Simulation summary

Q: What does r2SCAN on PBEsol geometries give for randomly placed Ti atoms on Ta sites in Ta2N (space group P-3m1) (12.1 per 100 lattice sites, or 18% of the Ta sites)?
A: The rough share of the projected density of states at the Fermi level (on Ta) is 76 %, the rough share of the projected density of states at the Fermi level (on N) is 4 % and the rough share of the projected density of states at the Fermi level (on Ti) is 19 %.